Computed values

- ferroelectric Pca2_1 ZrO$_{2}$(001) film sandwiched between Mo(110) electrodes under short-circuit conditions, 8 cation planes thick, bcc Mo strained to fit the film, abrupt single-domain model, polarization counted from cubic fluorite, with 1 O added for each outermost cation at its top interface, polarized away from the top interface: HSE06 band edges on the r2SCAN+rVV10 line-up (remark: this method missed its lab check) conduction-band offset from the electrode Fermi level (P away from the interface) 2.10 eV, n-type Schottky barrier with polarisation pointing towards the interface 1.79 eV, depth of the valence-band maximum below the electrode Fermi level (P away from the interface) 3.44 eV, hole SBH at the interface on the head side of the polarization vector 3.75 eV
- alpha-Al$_{2}$O$_{3}$, gallium–zinc complex (Ga$_{Al}$–Zn$_{Al}$), charge +1, spin 1, about C1 symmetry, nucleus: O with 3 Al at 1.89 to 2.03 Å and 1 Zn at 2.23 Å, with the most spin: r2SCAN on HSE06 geometries (remark: HSE06, which gave the structure, may spread the hole too far) ¹⁷O nuclear quadrupole coupling e²Qq/h -7.78 MHz, local spin population from Voronoi analysis 0.467 electrons
- wurtzite GaN with Li on 16.7% of the cation sites and Ta on 16.7% of the cation sites, stress-free, one quasi-random Ga32Li8Ta8N48 cell, single domain: DFT (PBEsol) (remark: the same calculation in r2SCAN+rVV10 missed its lab check; the gap is narrow, which makes responses unsure; functionals disagree widely) piezoelectric coefficient d$_{33}$ 9.3 pm/V, d33,f (clamped film, along c) 6.18 pm/V
- otherwise H-passivated Ge(001)-2×1 surface, reaction SnH2* → Sn* + H2(g) (elimination from an adsorbed fragment; the group's H leaves with one of its own H atoms) bridging neighbouring atoms of two dimers in one row (Ge and Ge), A = 2.56 nm² per surface cell: transition-state theory on HSE06-D3(BJ)//r2SCAN+rVV10 (remark: not checked against measurements) log10 k (k in s⁻¹) at 300 °C -0.7, log10 k (k in s⁻¹) at 400 °C 1.4, log10 k (k in s⁻¹) at 500 °C 3.0
- bare GaN(10-10), surface Ga atom (bonded to 3 N, and to O of the adsorbate; level with the adsorbate-free surface's top heavy atom; Ga-N 1.85 to 1.98 Å, Ga-adsorbate O 1.89 Å) beside reacted hexafluoroacetylacetone (enol) (split into C5HF6O2 (on Ga and N) and H (on N)), coverage 1.01 per nm²: PBEsol ΔSCF on r2SCAN+rVV10 geometries (remark: its lab check passed, but had no case like this; its calibration, in a metal, may not carry over; other products may be lower) E$_{B}$(Ga 2p3/2) (adsorbate-free surface E$_{vac}$ = 0, calibrated to one experimental line) 1121.52 eV
- rutile SnO$_{2}$ (P4$_{2}$/mnm), iridium substitutional on tin (Ir$_{Sn}$), μ$_{tot}$(q = +1) = 2 μB, μ$_{tot}$(q = 0) = 1 μB: r2SCAN + one-dimensional multiphonon theory with HSE06 coupling (remark: other routes probably dominate; such values missed their lab check badly, and real capture can be far faster) direct nonradiative multiphonon electron capture cross section at T = 300 K, initial charge state +1 2.4e-22 cm²
- amorphous ternary oxide containing gallium and zinc in a mole ratio of 2 to 1, O atom (of a hydroxyl; neighbours Ga at 1.88 Å (which has 4 O), Ga at 1.93 Å (5 O); H at 0.973 Å; 0.97 Å from the defect) at interstitial H (charge +1; as a hydroxyl; nearest metals Ga at 2.5 Å, Ga at 2.6 Å, Ga at 2.7 Å, Zn at 2.9 Å and Ga at 2.9 Å): r2SCAN ΔSCF (remark: a learned potential made the glass; includes a lasting rearrangement of the glass; without the cell's charged background, about 0.2 eV higher per unit of positive charge) ΔBE(O 1s) relative to the O mean in the defect-free film 1.61 eV
- gaseous NiMe2(cod), name: (1,5-cyclooctadiene)dimethylnickel: ωB97M-V//ωB97X-D3(BJ) (remark: not checked against measurements; the double hybrid and the other functionals disagree) vertical IP 6.78 eV, electron affinity (adiabatic) 0.55 eV
- a-InGaZnO$_{4}$ (6.9 OH/nm²), band of the skeletal bend at C bonded to three C and N (mixed with the skeletal bend at SiH2 bonded to N and O; the 3rd highest in wavenumber of 3 such; one mode per cell) at the reacting site before the step O-SiH2(NHtBu)* + H2O → O-SiH2(OH)* + tBuNH2 (earlier: SiH2(NHtBu)2 binds at O-H and loses NHtBu as tBuNH2), in-plane cell area of 1.2 nm²: rev-vdW-DF2 (remark: not checked against measurements; one small patch, and a learned potential made the glass) IR band intensity per simulation cell (electric field along the surface normal) 0.1 km/mol
- bare p(2×2)-reconstructed Si$_{0.5}$Ge$_{0.5}$(100) surface with buckled dimers, one impact of a neutral 5 eV H atom, incident along the normal, aimed at a point 0.1 Å from the highest Si atom, on a line that passes 0.10 Å from Si 0.9 Å below the top and 1.97 Å from Ge 3.1 Å below the top, slab at 0 K: r2SCAN molecular dynamics (remark: not checked against measurements; one trajectory, not a mean) number of target bonds broken and not re-formed 0.00
- the gas-phase protolysis Rh(CH2CHCHCH2)Cp + HI → Rh(CH2CHCHCH2)I + CpH: ωB97X-D3(BJ) reaction entropy change ΔS at 298 K and a pressure of 1 bar 41.3 J/(mol K), zero-point energy difference (products minus reactants) 8.9 kJ/mol
- Ta$_{2}$N (P$\bar{3}$1m), diffusion of interstitial phosphorus, in its equilibrium configuration P kicks out a host N atom and occupies its site: RPBE on rescaled r2SCAN geometries (remark: not checked against measurements; the lowest interstitial has a host atom off its site, which may take a high barrier to reach; in the undisturbed crystal it would dissolve less, bind to vacancies more strongly and perhaps move faster; reaching this path from the most stable site may cost more) migration barrier for 3D diffusion without ZPE correction 3.00 eV, 3D diffusion barrier with r2SCAN zero-point correction 2.99 eV